Simulation summary

compound  symmetry  case  method  remark  ΔE_overall per atom removed [eV]
LaCl3(10-10)  -  reaction La* + 3 Cl* + HI(g) → La vacancy + LaCl2I(g) + HCl(g) at a top La atom (originally bonded to 8 Cl), 1.96 nm² cell  r2SCAN+rVV10  this method missed its lab check on which materials etch  4.95
bulk CoCl2  R-3m  etch reaction CoCl2(s) + Hacac(g) → CoCl(acac)(g) + HCl(g)  rev-vdW-DF2//r2SCAN+rVV10  only r2SCAN+rVV10 has a lab check's verdict  1.58
InF3 bulk phase  R-3c  etch reaction InF3(s) + 2 CO(g) → InF3(CO)2(g)  rev-vdW-DF2//r2SCAN+rVV10  only r2SCAN+rVV10 has a lab check's verdict  2.12
AlF3 bulk phase  R-3c  etch reaction AlF3(s) + 3 Hhfac(g) → Al(hfac)3(g) + 3 HF(g)  RPBE//r2SCAN+rVV10  only r2SCAN+rVV10 has a lab check's verdict  1.35
surface-fluorinated wurtzite ZnO(10-10), θ(F) = 11.9 nm⁻²  -  reaction Zn* + 2 F* + THF(g) → Zn vacancy + ZnF2(THF)(g) at a top Zn atom (originally bonded to 4 F and 1 O), A = 1.34 nm² per surface cell  r2SCAN+rVV10  not checked against measurements; the surface is metastable, as it has a lower form  1.86
YF3(010)  -  reaction Y* + 3 F* + 2 Sn(acac)2(g) → Y vacancy + YF(acac)2(g) + 2 SnF(acac)(g) at a top Y atom (originally bonded to 8 F), 1.66 nm² cell  r2SCAN+rVV10  this method missed its lab check on which materials etch  4.89
Al2O3 bulk phase  R-3c  etch reaction 1/2 Al2O3(s) + 3 HCl(g) + PMe3(g) → AlCl3(PMe3)(g) + 1.5 H2O(g)  RPBE//r2SCAN+rVV10  only r2SCAN+rVV10 has a lab check's verdict  -0.78
In2O3 bulk phase  Ia-3  etch reaction 1/2 In2O3(s) + 3 CH3COOH(g) → In(CH3COO)3(g) + 1.5 H2O(g)  HSE06-D3(BJ)//r2SCAN+rVV10  only r2SCAN+rVV10 has a lab check's verdict  0.34